We ran r2SCAN on Ti₃N [P6₃22, #182] and found that its shear modulus is 77 GPa and its Young's modulus is 200 GPa.